formula  symmetry  case  theory  remark  result
Nb₂N  P3̄1m, No. 162  vacancy-mediated migration of Ag, on the Nb sublattice, in a pair with one Nb vacancy  r²SCAN  -  Bader charge on Ag in the most stable configuration -0.18 e; magnetic moment of Ag in the lowest-energy state 0.0 μB; relaxation volume Ω_rel of the lowest-energy state -2.6 Å³; closest Ag-N contact in the lowest-energy structure 2.33 angstrom; closest Ag-Nb contact in the lowest-energy structure 2.83 angstrom
gas-phase dissociative electron attachment e⁻ + Mg(NEt2)(OH) → Mg(OH) + NEt2⁻  -  -  B2GP-PLYP-D3(BJ)//ωB97X-D3(BJ)  not checked against measurements  Eth (thermochemical, 0 K) 2.32 eV
Hf substituting for one Ta atom at a depth of 4.2 Å in Si-terminated TaSi₂(101̄2)  -  -  r²SCAN+rVV10 on rescaled rev-vdW-DF2 geometries  the same calculation in rev-vdW-DF2 missed its lab check on pure metals  substitutional energy of Hf at the Ta site (μ_Hf and μ_Ta from the pure solids) 0.05 eV
t-phase ZrO₂ (P42/nmc) with 6.25% La (cation-site basis) and 1.56% compensating O vacancies (O-site basis)  -  0 GPa, Zr₃₀La₂O₆₃ quasirandom supercell, single configuration  PBEsol  not checked against measurements  shortest lattice parameter of the pseudocubic cell 5.107 angstrom; length of the middle pseudocubic axis 5.109 angstrom; long-axis lattice parameter of the pseudocubic cell 5.198 angstrom